DFT results

[r²SCAN] O-deficient site (V_O) with 2 H added, close to the a-Al2O3/a-InGa3Zn2O8 interface, distance from interface 1 into the amorphous InGa3Zn2O8: 4.9 Å (remark: one site in one model; shallow levels aren't counted; the passivant doesn't stay bonded at the defect; a nearby site is lower; a lower state of another sort isn't counted; includes a wider rearrangement of the stack): stable charge state across the a-InGa3Zn2O8 band gap = 4 e